Simulation summary

Pt4GeHf (P-6m2)
functional: PET-MAD-S 1.6 (machine-learned potential)
remark: without LO-TO splitting
highest zone-center phonon frequency: 180 cm-1

Co3NiFe4 (Im-3m)
functional: EAM (force field)
remark: without LO-TO splitting
highest zone-center phonon frequency: 319 cm-1

CsGeBrI2 (P4/mmm)
functional: DFT-PBEsol
remark: without LO-TO splitting
highest zone-center phonon frequency: 66 cm-1

In2PN (P-4m2)
functional: DFT (r2SCAN)
remark: without LO-TO splitting
highest zone-center phonon frequency: 441 cm-1

TaGe (P63/mmc)
functional: MACE-MPA-0 (machine-learned potential)
remark: without LO-TO splitting
highest zone-center phonon frequency: 223 cm-1

Ba2NbTaO6 (P4/mmm)
functional: MACE-MPA-0 (machine-learned potential)
remark: without LO-TO splitting
highest zone-center phonon frequency: 503 cm-1

TiSi2C3 (P3m1)
functional: DFT-PBEsol
remark: without LO-TO splitting
highest zone-center phonon frequency: 864 cm-1

Hf3MoN4 (Cmmm)
functional: PET-OMat-S (machine-learned potential)
remark: without LO-TO splitting
highest zone-center phonon frequency: 544 cm-1

Al2BN3, 2D form, biaxially strained in plane by -1%
functional: DFT-PBE
remark: without LO-TO splitting
highest zone-center phonon frequency: 1181 cm-1

B2 MgAg (Pm-3m)
functional: r2SCAN+D4
remark: without LO-TO splitting
highest zone-center phonon frequency: 212 cm-1

CdHg3S3Te (P3m1)
functional: DFT (r2SCAN)
remark: without LO-TO splitting
highest zone-center phonon frequency: 276 cm-1

VNbN (P3m1)
functional: PET-OMat-S (machine-learned potential)
remark: without LO-TO splitting
highest zone-center phonon frequency: 555 cm-1

Ru2IrNi (P3m1)
functional: PET-OMat-S (machine-learned potential)
remark: without LO-TO splitting
highest zone-center phonon frequency: 267 cm-1

MgScSe2I (I-4m2), at 6 GPa
functional: DFT (r2SCAN)
remark: without LO-TO splitting
highest zone-center phonon frequency: 341 cm-1

1T-chromium diselenide
functional: optB88-vdW
remark: without LO-TO splitting
highest zone-center phonon frequency: 242 cm-1

IrCuAl (P3m1)
functional: PET-OMat-S (machine-learned potential)
remark: without LO-TO splitting
highest zone-center phonon frequency: 350 cm-1